DFT results

Compound & Case & Method & Remark & Result \\
\hline
α-quartz SiO2(10-10) with 7.6 vicinal silanols per nm², after adsorbing 1.5 HF per nm² & 1.31 nm² cell & r2SCAN+rVV10 & - & average Bader charge, before surface modification, on surface Si atoms that receive 1 added F 3.35 e; mean net atomic charge (Bader) after modification, surface Si with 1 added F neighbors 3.37 e; mean d(Si–O) of intact back bonds, pre-modification, surface Si receiving 1 added F 1.620 angstrom; mean Si–O back-bond length after modification, intact back bonds of surface Si bonded to 1 added F 1.605 angstrom \\
H-passivated 4H-SiC(000$\bar{1}$), one H on each outermost C, after 8.1 H per nm² have been taken up & 0.98 nm² surface cell & r2SCAN+rVV10 & a rebuilt layer, which a real surface needn't reach; on the hexagonally stacked one of this polytype's two terraces & average Bader charge, before surface modification, on surface Si atoms that receive 1 added H 2.91 e; mean net atomic charge (Bader) after modification, surface Si with 1 added H neighbors 2.87 e; mean d(Si–C) of intact back bonds, pre-modification, surface Si receiving 1 added H 1.873 angstrom; mean Si–C back-bond length after modification, intact back bonds of surface Si bonded to 1 added H 1.887 angstrom \\